Task: estimate the PBEsol+DMFT result for a Cu_Co center in L21 Co2FeAl (1 out of 16).
Answer: maximum long-time d-shell magnetic moment in the paramagnetic phase 2.551 Bohr magnetons and largest instantaneous d-shell magnetic moment 2.765 Bohr magnetons

Q: What does PBEsol+DMFT give for a Nb_Ga center in Ga2Te5 (gallium telluride) (I4/m, #87) (12.5% Nb-doped)?
A: The maximum long-time d-shell magnetic moment in the paramagnetic phase is 1.769 Bohr magnetons and the largest instantaneous d-shell magnetic moment is 2.272 Bohr magnetons.

Task: estimate the PBEsol+DMFT result for BaNb7O9 (barium niobium oxide) (P4/mmm, #123).
Answer: maximum long-time d-shell magnetic moment in the paramagnetic phase 0.100 Bohr magnetons and largest instantaneous d-shell magnetic moment 1.578 Bohr magnetons

Q: What does PBEsol+DMFT give for the Mn-Fe compound Mn3Fe4 (R3, #146)?
A: The maximum long-time d-shell magnetic moment in the paramagnetic phase is 1.718 Bohr magnetons and the largest instantaneous d-shell magnetic moment is 2.579 Bohr magnetons.